Computed values

YPdIn in P-62m, no. 189; r²SCAN; reflectivity (450 nm) 50 %; reflectivity (550 nm) 49 %; reflectivity (633 nm) 48 %; reflectivity (650 nm) 49 %
Ni$_6$SiAs in P4/mmm, no. 123; r²SCAN; reflectivity (450 nm) 57 %; reflectivity (550 nm) 67 %; reflectivity (633 nm) 70 %; reflectivity (650 nm) 70 %
MgPt$_3$B in C2, no. 5; r²SCAN; reflectivity (450 nm) 51 %; reflectivity (550 nm) 53 %; reflectivity (633 nm) 58 %; reflectivity (650 nm) 58 %
MnIrPd6 in Fm-3m; r²SCAN; reflectivity (450 nm) 58 %; reflectivity (550 nm) 64 %; reflectivity (633 nm) 71 %; reflectivity (650 nm) 72 %
B33 TiNi in Cmcm; r²SCAN; reflectivity (450 nm) 53 %; reflectivity (550 nm) 52 %; reflectivity (633 nm) 54 %; reflectivity (650 nm) 55 %
Pd$_6$BiSb in P4/mmm, no. 123; r²SCAN; reflectivity (450 nm) 62 %; reflectivity (550 nm) 64 %; reflectivity (633 nm) 66 %; reflectivity (650 nm) 67 %
KNa3Zn2Ge2 in Pm; r²SCAN; reflectivity (450 nm) 48 %; reflectivity (550 nm) 49 %; reflectivity (633 nm) 45 %; reflectivity (650 nm) 45 %
Pt$_3$Cu$_8$ in C2/m, no. 12; r²SCAN; reflectivity (450 nm) 56 %; reflectivity (550 nm) 61 %; reflectivity (633 nm) 64 %; reflectivity (650 nm) 65 %